Calculated properties

Co3Si (space group Cmcm)
functional: r2SCAN
density of states within about 0.2 eV of the Fermi energy: 0.469 states/eV per atom
spin polarization around the Fermi energy: -8.60 %
largest local spin magnetic moment μ$_{spin}$: 1.873 μB
relative energy vs. the P63/mmc polymorph: -84.33 meV atom⁻¹

Hf2Ir2Co2InSn (space group P-4m2)
functional: WC
density of states within about 0.2 eV of the Fermi energy: 0.352 states/eV per atom
spin polarization around the Fermi energy: 53.33 %
largest local spin magnetic moment μ$_{spin}$: 1.268 μB

InGaBi$_2$ (space group #12), (001) biaxial strain, ε = +2.4%
functional: LDA
density of states within about 0.2 eV of the Fermi energy: 0.431 states/eV per atom

NbIr$_2$ (space group #63), in the CrIr$_2$ lattice
functional: HSE06
density of states within about 0.2 eV of the Fermi energy: 0.561 states/eV per atom

epsilon-TiO, (0001) in-plane biaxial strain of +1.5%, no out-of-plane cell relaxation
functional: HSE03
density of states within about 0.2 eV of the Fermi energy: 0.083 states/eV per atom

Mg2PtAl (space group P63/mmc)
functional: HISS
density of states within about 0.2 eV of the Fermi energy: 0.199 states/eV per atom

Pt$_3$Se$_4$ (space group #166)
functional: vdW-DF3-opt2
density of states within about 0.2 eV of the Fermi energy: 0.342 states/eV per atom

MoOs3 (space group Pmmn), +0.75% biaxial strain in the (100) plane
functional: r2SCAN+SOC
density of states within about 0.2 eV of the Fermi energy: 0.750 states/eV per atom
E$_{strained}$ − E$_{unstrained}$: 3.691 meV atom⁻¹
⟨σ$_∥$⟩ (tension positive): 5.370 GPa

Ni$_3$PdSn$_3$ (space group #8)
functional: HSE12s
density of states within about 0.2 eV of the Fermi energy: 0.392 states/eV per atom

WTi$_2$Al$_3$ (space group #38), uniaxially strained by -1.2% along [001]
functional: PBEsol
density of states within about 0.2 eV of the Fermi energy: 0.693 states/eV per atom
E$_{strained}$ − E$_{unstrained}$: 0.889 meV atom⁻¹
uniaxial stress σ (positive in tension): -1.390 GPa

Cd4SnS3Se2 (space group I4/mmm), at 1 GPa
functional: WC
density of states within about 0.2 eV of the Fermi energy: 0.127 states/eV per atom

Ca$_2$Au$_5$Al$_2$ (space group #123), (100) biaxial strain, ε = -1%
functional: r2SCAN
remark: doubtful
density of states within about 0.2 eV of the Fermi energy: 0.417 states/eV per atom